Calculated properties

LaHgAsO in P4/nmm
functional: SCAN+rVV10
average volume per atom: 20.3 Å³ per atom

Zr3Mo in No. 129
functional: PBEsol
theoretical bandgap: 0.00 eV

Ag3PSe4 in P-43m
functional: HSE06
average volume per atom: 25.7 Å³ per atom

PtPdTe3S in Cm
functional: PBEsol+DMFT
largest lasting magnetic moment of any d shell in the paramagnetic regime: 0.056 μ_B
highest instantaneous on-site magnetic moment of the d electrons: 0.886 μ_B
mass enhancement factor: 1.022

Cr2Ir in No. 227
functional: HSE06
density of electronic states g(E) within roughly 0.2 eV on either side of the Fermi level: 0.428 states/eV per atom

Ti6AlSiC4 in No. 187
functional: r2SCAN
density of electronic states g(E) within roughly 0.4 eV on either side of the Fermi level: 0.306 states/eV per atom

RbKPtC2 in No. 156
functional: rSCAN
average volume per atom: 24.9 Å³ per atom

VFe4Pd in No. 216
functional: WC
remark: doubtful
net magnetic moment μ: 1.07 μB/atom

ScTiZr6Cu4 in No. 107
functional: SevenNet-l3i5 (machine-learned potential)
average volume per atom: 19.0 Å³ per atom

SrHfF6 in No. 166
functional: r²SCAN+D3(BJ)-ATM
relative energy vs. the Fm-3m polymorph: 15.71 meV atom⁻¹

CrHfAs2 in No. 164, +2% (0001) biaxial strain
functional: r2SCAN
average volume per atom: 19.0 Å³ per atom

CaWO4 in I41/a, +2.25% shear strain between [001] and [110]
functional: HSE06
theoretical minimum direct band gap: 5.707 eV